Cs2SnCl6(100) (Fm-3m)/BP(100) (F-43m) heterojunction / r2SCAN+rVV10 with HSE06 band edges / valence-band edge of Cs2SnCl6 above that of BP -0.913 eV / conduction-band edge of Cs2SnCl6 above that of BP 1.06 eV
Ca2Nb2O7(110) (Fd-3m)/InP(110) (F-43m) heterojunction / r2SCAN+rVV10 with HSE06 band edges / valence-band edge of Ca2Nb2O7 above that of InP -1.61 eV / conduction-band edge of Ca2Nb2O7 above that of InP -0.0655 eV
TiPtSn(110) (F-43m) on a ZrO2(100) (P4_2/nmc) substrate / r2SCAN+rVV10 / W_sep 1.81 J m-2 / shortest distance across the interface 1.77 Å / interfacial dipole energy 1.63 eV
Ag(111) (Fm-3m)/Cu2O(111) (Pn-3m) / r2SCAN+rVV10 with HSE06 band edges (remark: this method failed a lab check: a barrier's change between two metals on one substrate) / n-SBH 0.896 eV / p-SBH 1.06 eV